Simulation summary

[r2SCAN meta-GGA] Ga2IrRhBa [I-4m2] (remark: metallic, and in good metals electrons carry most of the heat): κe (Wiedemann–Franz, 300 K) = 22 W/m·K, Pugh's ductility index (B/G) = 1.49, longitudinal speed of sound = 3.58 km/s, S-wave velocity VS = 2.13 km/s, average elastic wave velocity vm = 2.36 km/s, Debye characteristic temperature = 256 K, amorphous limit of the lattice thermal conductivity = 0.58 W/m·K
[r2SCAN meta-GGA] ScAsS [P4/nmm]: number of electrons in occupied 3d states per Sc atom = 1.7, number of electrons in occupied 4s states per As atom = 1.7, occupied As 4s band centre relative to EF = -10.98 eV, number of electrons in occupied 4p states per As atom = 3.5, number of electrons in occupied 3p states per S atom = 4.8, occupied S 3p band centre relative to EF = -3.36 eV
[r2SCAN meta-GGA] AlFeMnB2 [Amm2]: distance between nearest boron atoms = 1.75 Å, shortest Mn–B bond length = 2.14 Å, shortest Fe–B bond length = 2.15 Å, shortest Al–B bond length = 2.29 Å
[r2SCAN meta-GGA] La11Rh4Ag9 [Cmmm]: number of electrons in occupied 5d states per La atom = 2.2, occupied La 5d band centre relative to EF = -1.94 eV, number of electrons in occupied 4f states per La atom = 0.2, occupied La 4f band centre relative to EF = -1.83 eV, number of electrons in occupied 4d states per Rh atom = 8.4, occupied Rh 4d band centre relative to EF = -2.42 eV
[r2SCAN+rVV10] Zn4MnTe5 [P3m1]: mh* (ab plane) = 0.51 m0
[r2SCAN meta-GGA] Fe4Er3Ge4 [Immm]: average partial charge on erbium by Bader partitioning = 1.55 e, average partial charge on iron by Bader partitioning = -0.02 e, average partial charge on germanium by Bader partitioning = -1.14 e
[r2SCAN meta-GGA] Y2GeSi2 [Immm]: plasma frequency = 3.86 eV, Fermi velocity vF (rms) = 7.00 ×10⁵ m/s, interconnect figure of merit ρλ = 24.5 ×10⁻¹⁶ Ω m², lowest plasma frequency ωp = 3.17 eV, largest principal value of ωp = 4.81 eV, product of resistivity and electron mean free path along the most favourable axis = 18.3 ×10⁻¹⁶ Ω m²
[r2SCAN meta-GGA] InPdBaGe2 [I4mm]: number of electrons in occupied 5p states per In atom = 2.2, occupied In 5p band centre relative to EF = -3.16 eV, number of electrons in occupied 4s states per Ge atom = 1.6, occupied Ge 4s band centre relative to EF = -8.13 eV, number of electrons in occupied 4p states per Ge atom = 2.9, occupied Ge 4p band centre relative to EF = -2.66 eV
[r2SCAN+rVV10] C12H32N2O9 [C2]: modulus of rigidity = 8.4 GPa, Young modulus = 21.6 GPa, Poisson ratio = 0.28, ρ = 1.35 g cm⁻³, bulk modulus = 14.1 GPa, universal anisotropy index A^U = 1.5
[r2SCAN meta-GGA] W5V4Ta [P4/mmm]: Bader volume averaged over Ta sites = 14.3 Å^3, Bader volume averaged over V sites = 10.2 Å^3, Bader volume averaged over W sites = 18.8 Å^3
[r2SCAN+rVV10] GaInCu2Te2Se2 [C2]: number of electrons in occupied 3d states per Cu atom = 9.8, DOS-weighted average of E − E_VBM over occupied Cu 3d states = -2.13 eV, number of electrons in occupied 5s states per In atom = 1.1, DOS-weighted average of E − E_VBM over occupied In 5s states = -6.56 eV, number of electrons in occupied 5p states per In atom = 1.6, number of electrons in occupied 4s states per Ga atom = 1.1
[r2SCAN meta-GGA] RbPuP2S7 [P21/c]: stiffness matrix element C46 = 1.8 GPa